Relaxed structures from a DFT study of the recoil ejection of Al from the surface of a rearranged form of amorphous Al2O3 with OH

They can include metastable forms, forms that only their symmetry keeps from distorting, and reference structures, such as a clean host or a free molecule. Many lattices were held, and may come from another functional. Learned potentials proposed many of the starting structures, and made any amorphous part.

A slab (36 Al, 14 H and 61 O atoms), relaxed in r2SCAN with the first 52 atoms held:
111
Lattice="10.3634 0 0 -0.0736 10.699 0 0 0 25.7" pbc="T T F"
H 0.559 4.656 2
H 9.607 0.713 2.198
H 5.632 10.403 2.731
O 0.467 5.129 2.829
O 9.748 10.666 2.761
H 9.216 6.821 3.071
O 5.081 10.394 3.52
H 5.85 3.325 3.611
H 1.074 0.032 3.696
O 8.667 6.339 3.703
O 9.895 2.857 3.856
O 7.309 9.059 3.923
O 7.395 1.112 4.008
O 5.21 2.731 4.013
O 2.407 3.369 4.13
Al 9.449 4.684 4.081
Al 1.776 5.05 4.104
O 2.843 6.349 4.106
Al 8.641 10.293 4.097
O 1.708 0.529 4.281
Al 1.059 2.227 4.485
Al 5.694 1.061 4.626
O 7.882 4.029 4.639
O 9.609 8.793 4.656
Al 8.473 2.212 4.85
Al 5.698 9.097 4.78
Al 8.071 7.672 4.858
O 3.776 9.044 5.201
Al 3.864 3.176 5.336
O 0.419 4.942 5.326
O 9.387 0.712 5.424
Al 3.141 7.388 5.432
O 4.031 1.361 5.509
O 6.329 7.542 5.528
Al 2.936 10.63 5.5
O 5.972 10.427 5.972
Al 6.879 4.149 6.114
O 0.801 2.328 6.245
O 5.134 4.168 6.174
Al 10.305 8.272 6.16
O 1.593 7.613 6.329
O 9.011 7.104 6.36
O 7.605 2.534 6.503
O 2.728 4.054 6.619
Al 0.226 0.58 6.739
O 4.096 6.629 6.674
Al 0.954 4.024 6.782
O 1.936 10.629 6.955
O 7.274 5.504 7.122
Al 5.875 6.843 7.183
O 9.971 9.604 7.252
Al 4.009 4.947 7.604
Al 5.991 10.047 7.668
Al 8.956 5.981 7.775
O 10.018 4.48 7.887
Al 8.015 1.761 8.028
Al 1.765 7.215 8.047
O 7.605 0.015 8.192
O 6.174 8.338 8.212
O 9.821 1.3 8.269
H 5.116 2.845 8.391
O 4.19 3.154 8.427
O 0.067 7.073 8.519
Al 2.731 10.361 8.5
O 2.46 5.697 8.551
O 4.529 10.519 8.612
O 5.203 5.759 8.67
Al 9.071 9.98 8.777
O 2.452 8.637 8.893
O 6.902 2.497 9.091
O 2.185 0.978 9.478
O 1.45 3.31 9.576
Al 10.236 4.344 9.684
O 8.693 5.621 9.681
O 8.567 8.462 9.656
Al 3.187 2.659 9.825
Al 0.456 1.641 9.919
Al 6.815 8.319 9.896
Al 2.329 5.338 10.291
Al 9.896 7.117 10.277
O 9.496 0.135 10.392
Al 4.953 5.639 10.413
Al 4.762 10.687 10.434
Al 6.189 2.71 10.629
O 9.605 2.921 10.558
O 6.417 9.962 10.638
O 4.67 1.737 10.699
O 3.625 4.252 10.706
O 0.649 5.619 10.701
Al 2.692 8.326 10.664
O 6.313 6.916 10.824
O 3.394 6.731 10.854
O 6.252 4.439 11.035
O 0.872 8.296 11.032
Al 7.605 5.667 11.143
H 0.472 9.166 11.207
O 3.545 9.722 11.173
Al 7.968 0.088 11.351
O 1.25 1.448 11.724
O 7.364 1.78 11.715
H 1.892 0.728 11.833
O 8.843 6.946 11.828
Al 8.757 2.816 12.074
H 8.615 7.781 12.269
O 8.403 4.527 12.443
H 0.632 1.571 12.516
H 9.116 5.043 12.85
O 8.293 9.898 12.799
O 9.709 2.012 13.292
H 7.6 9.724 13.444
H 9.345 1.217 13.703
